Simulation summary

[r2SCAN meta-GGA] Ti5Ge3 (P63/mcm, No. 193), vanadium-for-Ti substitution (8-fold site), sublattice concentration 1/20: density of states within about 0.4 eV of the Fermi energy = 0.672 states/eV per atom
[optB88-vdW] Ga4CoRuSc3 (P3, No. 143), neutral Sc vacancy (V_Sc), supercell of 27 atoms: density of states within about 0.4 eV of the Fermi energy = 0.625 states/eV per atom
[r²SCAN+SOC] Al5Ag3 (P2/m, No. 10), neutral Al vacancy (V_Al) (next to 5 Ag and 7 Al), supercell of 32 atoms: density of states within about 0.4 eV of the Fermi energy = 0.315 states/eV per atom
[N12] Ta2Co3Al3 (P-4m2): density of states within about 0.4 eV of the Fermi energy = 1.042 states/eV per atom, spin polarization ratio near the Fermi energy = -2.85 %, largest atomic spin magnetic moment = 0.391 μB
[GGA-PBEsol] Sr2Mg6Zn3 (P31m), neutral Sr vacancy, 33-atom cell: density of states within about 0.4 eV of the Fermi energy = 0.606 states/eV per atom
[GGA-PBEsol] AlPd12Mg3 (P4/mmm, No. 123): density of states within about 0.4 eV of the Fermi energy = 0.829 states/eV per atom
[HSE06 hybrid DFT] Ga9Ni2Sr (P6/mmm, No. 191): density of states within about 0.4 eV of the Fermi energy = 0.276 states/eV per atom
[GGA-PBEsol] Mg3HfZr12 (P4/mmm), neutral Zr vacancy (site 2 of 5), 32-atom cell: density of states within about 0.4 eV of the Fermi energy = 1.092 states/eV per atom
[DFT-LDA] WTi2Ge2 (P4/mbm, No. 127): density of states within about 0.4 eV of the Fermi energy = 0.466 states/eV per atom
[SCAN] Sc7Cl12 (R-3, No. 148), Zr-for-Sc substitution (Zr_Sc) (6-fold site), sublattice concentration 1/14: density of states within about 0.4 eV of the Fermi energy = 0.670 states/eV per atom
[GGA-PBEsol] La8As5S3 (R-3m, No. 166), neutral As vacancy (V_As) (site 2 of 3), supercell of 32 atoms: density of states within about 0.4 eV of the Fermi energy = 0.476 states/eV per atom
[HSE06 hybrid DFT] La2NiPdZn (Cm): density of states within about 0.4 eV of the Fermi energy = 0.563 states/eV per atom, mixing energy relative to La2Ni2Zn and La2Pd2Zn in the Immm structure = 5.439 meV/atom
[MS-B86bl] Nb2PtRh5 (P4/mmm), far pair (remark: doubtful: the average over energy may be far from the value at the Fermi level itself, and can even change the other way): density of states within about 0.4 eV of the Fermi energy = 0.549 states/eV per atom
[GGA-PBEsol] Zr2MnCu (P4/mmm): density of states within about 0.4 eV of the Fermi energy = 0.910 states/eV per atom
[HSE06 hybrid DFT] CoRuV6 (Pm-3, No. 200), Cu-for-Co substitution (Cu_Co), sublattice concentration 1/4: density of states within about 0.4 eV of the Fermi energy = 0.520 states/eV per atom
[GGA-PBEsol] RhV3Ta2 (P63/mmc, No. 194), Hf-for-Ta substitution (Hf_Ta), sublattice concentration 1/12: density of states within about 0.4 eV of the Fermi energy = 0.944 states/eV per atom
[GGA-PBEsol] ZnAu4Sr2Ge3 (P-4m2, No. 115), neutral Au vacancy (V_Au) (site 2 of 3), supercell of 30 atoms: density of states within about 0.4 eV of the Fermi energy = 0.428 states/eV per atom
[r2SCAN meta-GGA] FeYC (P42/mmc, No. 131), Zn-for-Fe substitution (Zn_Fe), sublattice concentration 1/8 (remark: doubtful: the cells may be in different spin or electronic states, so their differences needn't come from the stated change): density of states within about 0.4 eV of the Fermi energy = 0.476 states/eV per atom, spin polarization ratio near the Fermi energy = -29.39 %, total spin moment ms of the cell = 11.17 μB, largest atomic spin magnetic moment = 2.366 μB
[GGA-PBEsol] L12 MnNi3 (Pm-3m), Pb substituting for Mn, 1 in 8: density of states within about 0.4 eV of the Fermi energy = 1.114 states/eV per atom, spin polarization ratio near the Fermi energy = 12.44 %, total spin moment ms of the cell = 33.43 μB, largest atomic spin magnetic moment = 3.225 μB
[DFT-LDA] InFe4Ti (F-43m, No. 216) (remark: doubtful): density of states within about 0.4 eV of the Fermi energy = 0.881 states/eV per atom, spin polarization ratio near the Fermi energy = -7.32 %, largest atomic spin magnetic moment = 1.775 μB
[DFT-LDA] Co4Y2Si3P (P4mm, No. 99): density of states within about 0.4 eV of the Fermi energy = 0.663 states/eV per atom, largest atomic spin magnetic moment = 0.180 μB
[rVV10] 1T-palladium disulfide (P-3m1, No. 164): density of states within about 0.4 eV of the Fermi energy = 0.358 states/eV per atom
[DFT-LDA] TiZrF6 (R-3m, No. 166), Nb-for-Zr substitution (Nb_Zr), sublattice concentration 1/4 (remark: doubtful: the run may have ended in a false, metastable or unconverged electronic or spin state): density of states within about 0.4 eV of the Fermi energy = 0.547 states/eV per atom, spin polarization ratio near the Fermi energy = 3.25 %, total spin moment ms of the cell = 0.281 μB
[N12] AlZn4Au3Sr2 (C222, No. 21): density of states within about 0.4 eV of the Fermi energy = 0.435 states/eV per atom
[r2SCAN meta-GGA] Ag6TeO8 (R-3, No. 148), neutral Ag vacancy (V_Ag), supercell of 30 atoms: density of states within about 0.4 eV of the Fermi energy = 0.375 states/eV per atom
[HSE06 hybrid DFT] InNiCoSb (Pmma, No. 51): density of states within about 0.4 eV of the Fermi energy = 0.343 states/eV per atom, spin polarization ratio near the Fermi energy = -0.20 %, largest atomic spin magnetic moment = 1.610 μB
[r2SCAN meta-GGA] InAlFe4Ti6 (I4/mmm, No. 139): density of states within about 0.4 eV of the Fermi energy = 0.613 states/eV per atom, mixing energy relative to Ti3Fe2Al and Ti3Fe2In in the P4/mmm structure = 11.69 meV/atom
[AM05] AlPt13Pd2 (P4/mmm), far pair: density of states within about 0.4 eV of the Fermi energy = 1.287 states/eV per atom
[WC+SOC] In2Zn (Fm-3m, No. 225), Hg-for-In substitution (Hg_In), sublattice concentration 1/16 (remark: doubtful): density of states within about 0.4 eV of the Fermi energy = 0.351 states/eV per atom
[HSE06 hybrid DFT] Ni4ZrP2 (P42/mnm, No. 136), neutral Ni-on-P antisite (Ni_P), supercell of 28 atoms: density of states within about 0.4 eV of the Fermi energy = 0.524 states/eV per atom
[MS-PBEl] GaCoRhNb (I-4m2, No. 119): density of states within about 0.4 eV of the Fermi energy = 0.535 states/eV per atom
[HSE06 hybrid DFT] Ti7HfN8 (C2/m, No. 12), Mo-for-Ti substitution (Mo_Ti) (site 4 of 4), sublattice concentration 1/21 (remark: doubtful: the cells may differ in a second way, such as a distortion that only some of them made, so their differences needn't come from the stated change): density of states within about 0.4 eV of the Fermi energy = 0.289 states/eV per atom